{"compound": "AuSn5P4", "space_group": "I4/mmm", "system": "(100) surface, 5.9 Å film", "method": "LDA", "remark": "doubtful: the k-mesh, or the interpolation on it, may be too coarse", "work function [eV]": 4.76}
{"compound": "Mg2Pt4AlGa3", "space_group": "Fmm2", "method": "BEEF-vdW", "remark": "doubtful: it includes the strain energy of another functional's geometry", "formation energy [eV/atom]": -0.67}
{"compound": "ordered BaSe0.25Te0.75", "space_group": "Cmmm", "system": "phosphorus at the selenium position (P_Se), on 1 of 4 sublattice sites", "method": "HSE06", "net spin magnetic moment per cell [Bohr magnetons]": 1, "maximum site-projected spin moment [Bohr magnetons]": 0.713}
{"compound": "TeSe2", "space_group": "R-3m", "system": "two-dimensional structure, 5L", "method": "r2SCAN+D3(BJ)", "VBM depth below vacuum [eV]": 5.60}